First-principles data

theta-Al2O3 [C2/m], F on O's site next to Ga on Al's site, charge 0, spin 1/2, on the Al site with 4 O at a mean 1.77 Å and the O site with 3 Al at a mean 1.83 Å, about Cs symmetry, nucleus: O with 1 Ga at 1.89 Å and 3 Al at 1.89 to 1.92 Å, 1.89 Å from the atom with the most spin
functional: DFT-HSE06
remark: this charge is never the stable one
l = 1 component of the spin population in the atom's PAW sphere: 0.066 electrons

monoclinic HfO2 [P21/c], Ba on Hf's site next to Ti on Hf's site, charge -1, spin 1/2, about C1 symmetry, nucleus: O with 1 O at 2.04 Å and 3 Hf at 2.11 to 2.23 Å, with the most spin
functional: DFT-HSE06
remark: this charge is never the stable one
l = 1 component of the spin population in the atom's PAW sphere: 0.510 electrons

B1 MgO, B_Mg–Ti_Mg complex, charge -1, spin 1, about Cs symmetry, nucleus: O with 5 Mg at 1.96 to 2.07 Å, 3.68 Å from the atom with the most spin, mean of 2 alike
functional: DFT-HSE06
l = 1 component of the spin population in the atom's PAW sphere: 0.015 electrons

wurtzite AlN, Y_Al–Zn_Al complex, charge +1, spin 1, about C1 symmetry, nucleus: N with 2 Al at 1.87 to 1.93 Å, 1 Zn at 1.96 Å and 1 Y at 2.18 Å, with the most spin
functional: DFT-HSE06
l = 1 component of the spin population in the atom's PAW sphere: 0.435 electrons

ordered Hf0.5Zr0.5O2 [Pc], Mn_Hf, polar orthorhombic phase, Hf and Zr in alternate (001) planes, charge 0, spin 3/2, about C1 symmetry, nucleus: O with 1 Mn at 2.00 Å, 1 Hf at 2.13 Å and 2 Zr at 2.13 to 2.31 Å, 2.0 Å from the atom with the most spin
functional: DFT-HSE06
l = 1 component of the spin population in the atom's PAW sphere: -0.038 electrons

h-BN, B_N–N_B complex, at the measured lattice, charge +1, spin 1/2, about Cs symmetry, nucleus: N with 3 B at 1.44 to 1.50 Å, 2.65 Å from the atom with the most spin
functional: DFT-HSE06
l = 1 component of the spin population in the atom's PAW sphere: 0.034 electrons

monoclinic Ga2O3, In_Ga–V_Ga complex, charge -1, spin 1, on the Ga site with 4 O at a mean 1.84 Å and the Ga site with 6 O at a mean 2.00 Å, about Cs symmetry, nucleus: O with 4 Ga at 1.87 to 2.09 Å, 2.74 Å from the atom with the most spin, mean of 2 alike
functional: DFT-HSE06
l = 1 component of the spin population in the atom's PAW sphere: 0.021 electrons

α-quartz SiO2 [P3221], Ga_Si–K_i complex, charge +1, spin 1/2, about C1 symmetry, nucleus: O with 1 Si at 1.69 Å and 1 Ga at 1.93 Å, with the most spin
functional: DFT-HSE06
remark: HSE06, which gave the structure, may spread the hole too far
l = 1 component of the spin population in the atom's PAW sphere: 0.583 electrons

hexagonal La2O3 [P-3m1], F on O's site next to Ge on La's site, charge -1, spin 1/2, on the O site with 4 La at a mean 2.39 Å, about C1 symmetry, nucleus: O with 5 La at 2.39 to 2.85 Å, 3.44 Å from the atom with the most spin
functional: DFT-HSE06
remark: this charge is never the stable one
l = 1 component of the spin population in the atom's PAW sphere: 0.011 electrons

monoclinic ZrO2 [P21/c], Si_Zr–Y_Zr complex, charge 0, spin 1/2, about C1 symmetry, nucleus: O with 3 Zr at 2.12 to 2.27 Å and 1 O at 2.18 Å, with the most spin
functional: DFT-HSE06
remark: a lower, rearranged state exists
l = 1 component of the spin population in the atom's PAW sphere: 0.524 electrons

HfSiO4 [I41/amd], substitutional vanadium on the Hf site, charge -2, spin 3/2, about C2v symmetry, nucleus: O with 1 Si at 1.59 Å and 1 Hf at 2.00 Å, 2.74 Å from the atom with the most spin, mean of 2 alike
functional: DFT-HSE06
l = 1 component of the spin population in the atom's PAW sphere: 0.007 electrons

bixbyite In2O3, Cd_In, charge +1, spin 1, on the In site with 6 O at a mean 2.19 Å, about C2 symmetry, nucleus: O with 1 Cd at 2.15 Å and 3 In at 2.18 to 2.21 Å, 2.84 Å from the atom with the most spin, mean of 2 alike
functional: DFT-HSE06
remark: a lower, rearranged state exists
l = 1 component of the spin population in the atom's PAW sphere: 0.095 electrons

wurtzite GaN [P63mc], Ge_Ga–N_i complex, charge +1, spin 1/2, about C1 symmetry, nucleus: N with 1 N at 1.33 Å and 2 Ga at 1.89 to 1.90 Å, part of the defect and with the most spin
functional: DFT-HSE06
l = 1 component of the spin population in the atom's PAW sphere: 0.359 electrons